With r2SCAN, we obtain for tetragonal Zr2AsO2 in I4/mmm, No. 139 a B_0 of 167 GPa. With r²SCAN+rVV10, we obtain for trigonal Li2TiAs2 in P-3m1, No. 164 an atomic volume of 16.9 Å³/atom.